HSE06 gives the (Mg_Hf + F_O) complex in ordered Hf₀.₅Zr₀.₅O₂ (space group Pc) (polar orthorhombic phase, Hf and Zr in alternate (001) planes, charge 0, spin 1/2, on the O site with 1 Hf and 2 Zr at a mean 2.11 Å, about C1 symmetry, nucleus: O with 2 Zr at 2.05 to 2.15 Å and 1 Hf at 2.13 Å, 2.78 Å from the atom with the most spin) (remark: this charge is never the stable one) a ¹⁷O principal hyperfine coupling constant (smallest in magnitude) of -1.32 MHz, a ¹⁷O principal hyperfine coupling constant (middle by magnitude) of -1.41 MHz, a largest-magnitude principal value of the ¹⁷O hyperfine tensor of -13.3 MHz and a core contribution to the ¹⁷O Fermi contact term of 3.07 MHz.

HSE06 predicts that Ga on Si's site next to interstitial Li in α-quartz SiO2 (space group P3221) (charge -1, spin 1/2, about C1 symmetry, nucleus: O with 1 Si at 1.57 Å and 1 Ga at 1.88 Å, 1.88 Å from the atom with the most spin) (remark: this charge is never the stable one) has a ¹⁷O principal hyperfine coupling constant (smallest in magnitude) of -99.9 MHz, a ¹⁷O principal hyperfine coupling constant (middle by magnitude) of -101 MHz, a largest-magnitude principal value of the ¹⁷O hyperfine tensor of -158 MHz and a core contribution to the ¹⁷O Fermi contact term of 14.1 MHz.